Computed values

Formula; Case; Method; Remark; Result
a-SiO2 (4.1 OH/nm²); "TaCl5 adsorbed on a full inhibitor layer of (dimethylamino)trimethylsilane (bound by SiMe3(NMe2) + H* → SiC3H9* + C2H7N; 2.8 per nm²), 1.45 nm² cell, gas at 10 Pa"; transition-state theory on optB88-vdW//r2SCAN+rVV10; "not checked against measurements; one patch of a glass that a learned potential made; the slab has a lower form; with estimated vibrations"; log10 of the equilibrium fractional coverage of the molecular (non-dissociated) precursor state at 400 °C, ignoring its reactions -8.3
a-InGaZnO4 cooled at a rate of 270 × 10¹² K/s; O atom (neighbours Zn at 1.94 Å (which has 4 O), In at 2.05 Å (5 O), In at 2.06 Å (5 O)), defect-free, quenched sample 2, 1 eV broadening, energy scale calibrated to ZnO's measured peak; LAK with a full core hole on r2SCAN geometries; "such values missed their lab check; a learned potential made the glass"; "O K-edge absorption onset at a cross section of 0.25 Mb 530.98 eV; O K-edge XAS intensity-weighted average energy (IWAE, 528–548 eV) 538.58 eV; O K-edge XANES peak energy (peak 1 of 4) 533.0 eV; O K-edge absorption peak energy (2nd of 4 peaks) 536.1 eV; energy of the 3rd of 4 absorption maxima at the oxygen K edge 544.9 eV; 4th peak energy in O K-XANES (of 4 peaks) 546.8 eV"
H at the (10-12)[1-210] symmetric tilt grain boundary in hcp Ru; interstitial, 5.84 solute atoms per nm²; LAK + Landauer transport; the same calculation in r2SCAN missed its lab check on pure metals' clean boundaries; "excess specific resistance relative to the clean boundary 0.003 fΩ m²; specific resistance 0.552 fΩ m²; average electron reflection coefficient 49.1 %; G/A (Landauer) 0.8892 ×10¹⁵ S/m²"
a-HfO2 (6.7 OH/nm²); "surface Hf atom (bonded to 6 O, and to Cl of the adsorbate; 3.2 Å below the adsorbate-free surface's top heavy atom) beside intact adsorbed MoOCl4, coverage 0.84 per nm²"; PBEsol ΔSCF on r2SCAN+rVV10 geometries; "its lab check passed, but had no case like this; one small patch, and a learned potential made the glass; its calibration, in a metal, may not carry over; at best metastable, as a reacted form is lower; a bond of the surface opens; less sure for a transition metal in a compound"; Hf 4f7/2 XPS binding energy referred to the vacuum level of the surface before adsorption and calibrated to a single measured peak 20.71 eV